BaTb2MgO5 (space group Immm) by PBEsol, Reuss's bound at 300 K → Reuss-averaged bulk modulus at room temperature (PBEsol) 128.6 GPa
Sr3PbS4 (space group Pm-3m) by HSE06 → calculated smallest direct gap 1.93 eV, theoretical density 4.58 g/cm^3, formation energy with respect to competing phases -10 meV/atom
orthorhombic Ac2NiPd (space group Amm2, No. 38) by linear response in PBEsol → total EPC strength 0.41
monoclinic Cs2MoO2S2 (space group C2/c, No. 15) by r²SCAN → ε_inf 3.37
Ba3TlN (space group P63/mmc) by GGA-PBEsol → transport spin polarisation Pt (negative for minority spin) 0.0 %
Au4Tl3 (space group R-3m) by r²SCAN → volume 22.9 Å³ per atom
orthorhombic LuTeI (space group Pmmn, No. 59) by an optimally tuned hybrid (PBE-based, with a spin-orbit correction) → calculated Eg^dir − Eg (optimally tuned hybrid) 0.00 eV
α-beryllium chloride (space group Ibam, No. 72) by r²SCAN → theoretical density 1.87 g/cm^3, formation energy with respect to competing phases 9 meV/atom, cohesive energy 3.77 eV/atom [observed: density 1.899 g/cm³ (orthorhombic, 298 K); BeCl2 (phase not stated): cohesive energy 3.66 eV per atom (heats of formation)]
cubic LiTiCuZn (space group F-43m, No. 216) by r²SCAN → net magnetic moment μ 0.00 μB per atom
rhombohedral SrHgO2 (space group R-3m, No. 166) by HSE06 → calculated smallest direct gap 4.26 eV, theoretical density 6.52 g/cm^3, formation energy with respect to competing phases -193 meV/atom
orthorhombic PbSbO2Cl (space group Cmcm, No. 63) by r2SCAN+rVV10 → dn_avg/dP 15.69 10⁻³ per GPa, max. stress optical coefficient (SOC) 16.12 per TPa, max. AOFM for longitudinal acoustic waves 43.4 10⁻¹⁵ s³/kg, max. Brillouin FOM (n⁷p²/ρv) 372.1 10⁻⁹ m² s/kg
monoclinic Ca3In2N4 (space group C2/m, No. 12) by r²SCAN (remark: without LO-TO splitting) → ω_max(Γ) 551 1/cm